Simulation summary

intermetallic MoMnFeAl (No. 216) by DFT-PBEsol (remark: without LO-TO splitting) → highest-frequency Γ mode without LO–TO splitting 362 cm^-1
HfTi4C2N3 (No. 12) by PET-OMAD-S (machine-learned potential) (remark: without LO-TO splitting) → highest-frequency Γ mode without LO–TO splitting 690 cm^-1
Sr2Ni3 (P-3m1) by MACE-MPA-0 (machine-learned potential) (remark: without LO-TO splitting) → highest-frequency Γ mode without LO–TO splitting 242 cm^-1
magnesium lead sulfide (MgPb2S3) (No. 71) by DFT-PBEsol (remark: without LO-TO splitting) → highest-frequency Γ mode without LO–TO splitting 248 cm^-1
TiVO4 (I41md) by DFT-PBEsol (remark: without LO-TO splitting) → highest-frequency Γ mode without LO–TO splitting 793 cm^-1
Co5NiCu (R3m) by PET-OMat-S (machine-learned potential) (remark: without LO-TO splitting) → highest-frequency Γ mode without LO–TO splitting 275 cm^-1
intermetallic Ta2VRu5 (No. 55) by PET-OMat-S (machine-learned potential) (remark: without LO-TO splitting) → highest-frequency Γ mode without LO–TO splitting 255 cm^-1
intermetallic Hf2MnIr (No. 123) by DFT-PBEsol (remark: without LO-TO splitting) → highest-frequency Γ mode without LO–TO splitting 230 cm^-1